r²SCAN+D3(BJ) run on NaScZn4N4 (P2/m) finished: harmonic average of the effective mass of holes over crystal directions = 0.388 mₑ, G_VRH = 88.14 GPa, E_Hill = 219.0 GPa, VRH Poisson's ratio = 0.242, polycrystalline longitudinal sound velocity = 6.722 km s⁻¹
mBJ run on SnSi5 (P21/m) finished: harmonic average of the effective mass of holes over crystal directions = 0.281 mₑ
PBE+D3(BJ) run on In4Se3S (Cm), 2D slab, 1L nanosheet finished: harmonic average of the effective mass of holes over crystal directions = 3.671 mₑ
r2SCAN meta-GGA run on In2Ga2SbP3 (Cmm2) finished: harmonic average of the effective mass of holes over crystal directions = 0.122 mₑ, G_VRH = 37.71 GPa, E_Hill = 95.31 GPa, max. Γ phonon freq. (computed cell) = 325.9 cm-1, ΔE_mix vs. P-43m In4SbP3 and P-43m Ga4SbP3 = 24.47 meV per atom, VRH Poisson's ratio = 0.264
DFT-LDA run on magnesia (MgO) (P42/mnm) finished: harmonic average of the effective mass of holes over crystal directions = 1.850 mₑ
DFT (PBE) run on Sn4S6TeSe (R3m) finished: harmonic average of the effective mass of holes over crystal directions = 0.947 mₑ, ΔE_mix vs. R-3m Sn2S3Se and R-3m Sn2S3Te = 3.192 meV per atom
PBE+D3(BJ) run on InGaS2 (R3m) finished: harmonic average of the effective mass of holes over crystal directions = 0.296 mₑ
mBJ run on La2Sc8AlInN12 (C2/m) finished: harmonic average of the effective mass of holes over crystal directions = 0.624 mₑ